r2SCAN+rVV10 gives ScGeSe3 [Cmc21] (remark: elastically unstable) a single-crystal elastic constant C44 of -5.4 GPa, a single-crystal elastic constant C55 of 34.9 GPa and a single-crystal elastic constant C66 of 4.6 GPa. r2SCAN+rVV10 gives Ag(PF6)2 [P-1] a single-crystal elastic constant C11 of 29.2 GPa, a single-crystal elastic constant C12 of 12.3 GPa, a single-crystal elastic constant C13 of 17.2 GPa, a single-crystal elastic constant C22 of 59.4 GPa, a single-crystal elastic constant C23 of 16.2 GPa and a single-crystal elastic constant C33 of 39.3 GPa. r2SCAN+rVV10 gives Cs2SrCdSb2 (cesium strontium cadmium antimonide) [Pmc21] a single-crystal elastic constant C11 of 49.4 GPa, a single-crystal elastic constant C12 of 18.1 GPa, a single-crystal elastic constant C13 of 15.4 GPa, a single-crystal elastic constant C22 of 38.8 GPa, a single-crystal elastic constant C23 of 10.5 GPa and a single-crystal elastic constant C33 of 37.9 GPa. r²SCAN gives the W-Ni-Pt compound WNi2Pt2 [C2/m] a single-crystal elastic constant C46 of -7.4 GPa. r²SCAN predicts that Sc2Al3Si2 (scandium aluminum silicide) [C2/m] has a single-crystal elastic constant C44 of 95.2 GPa, a single-crystal elastic constant C55 of 77.7 GPa, a single-crystal elastic constant C66 of 76.1 GPa, a single-crystal elastic constant C15 of 4.4 GPa, a single-crystal elastic constant C25 of 7.4 GPa and a single-crystal elastic constant C35 of 10.6 GPa. r²SCAN predicts that NaMnP [P4/nmm] has a single-crystal elastic constant C11 of 109 GPa, a single-crystal elastic constant C12 of 6.5 GPa, a single-crystal elastic constant C13 of 24.6 GPa, a single-crystal elastic constant C33 of 80.1 GPa, a single-crystal elastic constant C44 of 27.1 GPa and a single-crystal elastic constant C66 of 36.8 GPa. r²SCAN predicts that Ta3Al2Si4 (tantalum aluminum silicide) [C2] has a single-crystal elastic constant C11 of 370 GPa, a single-crystal elastic constant C12 of 72.5 GPa, a single-crystal elastic constant C13 of 68.7 GPa, a single-crystal elastic constant C22 of 345 GPa, a single-crystal elastic constant C23 of 77.5 GPa and a single-crystal elastic constant C33 of 450 GPa. r²SCAN predicts that the Mn-Co-Ru compound Mn6Co5Ru [Immm] has a single-crystal elastic constant C11 of 352 GPa, a single-crystal elastic constant C12 of 150 GPa, a single-crystal elastic constant C13 of 99.3 GPa, a single-crystal elastic constant C22 of 300 GPa, a single-crystal elastic constant C23 of 151 GPa and a single-crystal elastic constant C33 of 354 GPa. r²SCAN predicts that the Ti-Ni-Zn compound Ti2Ni4Zn3 [C2/m] has a single-crystal elastic constant C11 of 267 GPa, a single-crystal elastic constant C12 of 158 GPa, a single-crystal elastic constant C13 of 85.0 GPa, a single-crystal elastic constant C22 of 206 GPa, a single-crystal elastic constant C23 of 140 GPa and a single-crystal elastic constant C33 of 255 GPa. r²SCAN predicts that Bi3InO6 (bismuth indium oxide) [R-3] has a single-crystal elastic constant C15 of -4.7 GPa. r²SCAN predicts that ScMgPtGa [F-43m] has a single-crystal elastic constant C11 of 127 GPa, a single-crystal elastic constant C12 of 95.6 GPa and a single-crystal elastic constant C44 of 68.0 GPa. r²SCAN predicts that Ba2Ga3Al4Sn [P-4m2] has a single-crystal elastic constant C11 of 83.2 GPa, a single-crystal elastic constant C12 of 43.3 GPa, a single-crystal elastic constant C13 of 30.8 GPa, a single-crystal elastic constant C33 of 105 GPa, a single-crystal elastic constant C44 of 52.5 GPa and a single-crystal elastic constant C66 of 37.1 GPa.